Calculated properties

HfN [Fm-3m], iodine trapped by the nitrogen vacancy, I adjacent to 6 Hf and 12 N by r2SCAN meta-GGA => Bader charge on I -0.79 e, I Bader volume 21.4 Å3
clean (-111)-oriented monoclinic HfO2 surface, I atom (in I3Si; bonded to Si, and to Hf of the surface; one of 2 alike) of reacted SiI4 (split into I3Si (on Hf and O) and I (on Hf)), adsorbate coverage of 0.76 per nm² by r²SCAN on r²SCAN+rVV10 geometries (remark: other products may be lower) => atoms-in-molecules (AIM) charge on I in the ground state -0.49 e, Bader charge on I in the core-hole state, including the charge of the hole 0.11 e, gain in QTAIM electron population of the adsorbate due to the core hole (exaggerates the charge transfer) 0.17
TiAlN2 [I41/amd], I trapped at a vacancy of Ti, I next to 6 N and 3 Ti, one Al atom moved from its own site to a site of Ti by r2SCAN meta-GGA => Bader charge on I 0.78 e, I Bader volume 15.5 Å3
TiC [Fm-3m], iodine trapped by the titanium vacancy, I adjacent to 6 C by r2SCAN meta-GGA => Bader charge on I 1.45 e, I Bader volume 13.7 Å3
hydroxylated α-Al2O3(0001), with 15.3 bridging OH per nm², I atom (bonded to In; accepting 2 H bonds from O; one of 3 alike) of intact adsorbed InI3, coverage 0.73 per nm² by r²SCAN on r²SCAN+rVV10 geometries => atoms-in-molecules (AIM) charge on I in the ground state -0.54 e, Bader charge on I in the core-hole state, including the charge of the hole 0.11 e, gain in QTAIM electron population of the adsorbate due to the core hole (exaggerates the charge transfer) 0.17, max–min spread in initial-state I 3d5/2 chemical shifts among like atoms 0.06 eV
Ni3Si [Pm-3m], I_i, another low site, I takes a site of Si and pushes that atom out, I next to 11 Ni, one Si atom moved from its own site to a site of Ni, host Ni displaced off the lattice sites, 0.20 Å from the nearest ideal Si site by r2SCAN meta-GGA => Bader charge on I 0.04 e, I Bader volume 16.6 Å3
IrAl [Pm-3m], iodine trapped by the iridium vacancy, I adjacent to 8 Al and 6 Ir by r2SCAN meta-GGA (remark: the real crystal is probably full of vacancies, unlike this ideal one) => Bader charge on I -0.76 e, I Bader volume 21.8 Å3